We ran HSE06+D3(BJ) on a near-interface O dangling-bond defect (O bonded to two Hf) with additional H in a-HfO2/monolayer WSe2 (depth in a-HfO2 = 1.4 Å, relative to interface 2) (remark: one site in one model) and found that its net spin magnetic moment in charge state 0 is 0.00 μ_B.
We ran HSE06 (relaxed in HSE06) on substitutional F at the O site in low-density amorphous InGaZnO4 (ρ = 4.75 g/cm³) (site-averaged, EF at the CBM, relative to ½F2 and ½O2) (remark: a learned potential made the glass; not checked against measurements) and found that its formation energy of the defect in the +1 charge state is -0.55 eV.
When the gas-phase ion-pair formation e⁻ + Si(OMe)2(OEt) → Si(OMe)(OEt)⁺ + OCH3⁻ + e⁻ is calculated with PBE0-D3(BJ)//ωB97X-D3(BJ) (remark: not checked against measurements), the thermochemical threshold Eth(0 K) is 9.68 eV.
When the reaction Mn(OAc)2(g) + e⁻ → Mn(OAc)(g) + OAc⁻(g) is calculated with PBE0-D3(BJ)//ωB97X-D3(BJ) (remark: not checked against measurements), the thermochemical threshold Eth(0 K) is 1.59 eV.